Al(CH3)2Cl adsorbed on Al-terminated Al3Ti(110) precovered with 17.9 Ti per nm², 1.4 nm² cell | rev-vdW-DF2 (remark: the program warned about an electronic state; an adsorbate has partly split; an adsorbed state may be short-lived; it may split as it lands) | shortest bond from adsorbate Al to surface Ti: 2.71 Å | shortest bond from adsorbate C to surface Ti: 2.23 Å | shortest bond from adsorbate Cl to surface Ti: 2.52 Å | longest Al-C bond length within the adsorbate: 2.23 Å | Al-Cl bond length within the adsorbate: 2.70 Å